Simulation summary

1. O8P2SrTe in P2_1/c, no. 14: DFT-r2SCAN ΔHf -2.3 eV per atom
2. O3VZn in Cmcm, no. 63: r2SCAN+U density-of-states mass of conduction electrons 4.2 mₑ, effective density of states at the conduction band edge at 300 K 2.2e+20 cm⁻³, energy offset of the next same-spin conduction band 0.00 eV, energy separation to the opposite-spin conduction band minimum 0.34 eV, effective hole mass 8.4 mₑ, valence-band density-of-states effective mass 14 mₑ
3. Ca6SiZn5 in Cmmm, no. 65: DFT-r2SCAN calcium 3d density of states at the Fermi energy per eV per calcium atom 0.48, zinc 3d density of states at the Fermi energy per eV per zinc atom 0.004, silicon 3p density of states at the Fermi energy per eV per silicon atom 0.24
4. Ba3PS in P21/m: r2SCAN+rVV10 C11 32.2 GPa, C12 16.5 GPa, C13 12.4 GPa, C22 46.4 GPa, C23 12.8 GPa, C33 53.7 GPa